Simulation summary

DFT-PBEsol run on In2GaP3 (I-4m2) finished: lattice constant a = 4.046 Å, lattice constant c = 17.26 Å, density = 4.612 g/cm³, mean distance to the nearest neighbour = 2.460 Å, shortest distance between two atoms = 2.396 Å
DFT-PBEsol run on WZrK2O6 (P4/mmm, no. 123), Ge_Zr center, substituted fraction x = 1/4 finished: lattice constant a = 3.973 Å, lattice constant c = 8.118 Å, mean distance from the doped site to its 6 nearest neighbours = 1.970 Å, change in volume per atom = -3.005 %